At the GGA-PBEsol level, the Sn_As defect (site 6 of 6) in indium gallium aluminum arsenide In3Ga2AlAs6 (space group #156) (1 in 18) (remark: doubtful) shows a ΔE_sub of 1.61 eV.
According to PBE+D3, the Pb_Sb defect in BiSbSeTe2 (space group #160) (1 in 7) (remark: doubtful: it includes the strain energy of another functional's geometry) has a ΔE_sub of -0.27 eV.
According to MACE-MPA-0 (machine-learned potential), the N_O defect (4-fold site) in KNb4O5F (space group #123) (1 in 15) has a ΔE_sub of 2.72 eV.
According to PET-OMat-S (machine-learned potential), P substituting for Se (next to 3 Nb) in NbWSe2Te2 (space group P3m1) (1 in 8) (remark: doubtful: it includes the strain energy of another functional's geometry) has a ΔE_sub of 1.20 eV.
According to GGA-PBEsol, As substituting for Ge in Ta6SnGe (space group Pm-3) (1 in 4) has a ΔE_sub of -0.07 eV.
According to GGA-PBEsol, Bi substituting for Ge (next to 4 Ge) in Ge2Si (space group Imma) (1 in 20) (remark: doubtful) has a ΔE_sub of 1.27 eV.
At the r²SCAN level, O substituting for C (next to 5 Ta) in Ta3NbC4 (space group P-6m2) (1 in 16) (remark: doubtful) shows a ΔE_sub of -1.66 eV.
At the LDA level, Au substituting for Mg in beta-MgCl2 (space group P-3m1) (1 in 9) (remark: doubtful: it includes the strain energy of another functional's geometry) shows a ΔE_sub of 6.19 eV.